First-principles data

We ran r2SCAN + T-matrix and Boltzmann transport on a B interstitial defect in Ge (charge state -1, free-carrier scattering neglected, defect concentration 1 × 10²⁰ cm⁻³) (remark: this method missed its lab check on dopants that give free carriers; rough, as its electronic state depends on the k-points) and found that its defect contribution to the mean phonon scattering rate at 0.5 THz is 0.17 ns⁻¹, its defect contribution to the mean phonon scattering rate at 1 THz is 4.4 ns⁻¹, its defect contribution to the mean phonon scattering rate at 1.5 THz is 77 ns⁻¹, its defect contribution to the mean phonon scattering rate at 2 THz is 110 ns⁻¹, its defect contribution to the mean phonon scattering rate at 3 THz is 83 ns⁻¹ and its defect contribution to the mean phonon scattering rate at 4 THz is 75 ns⁻¹.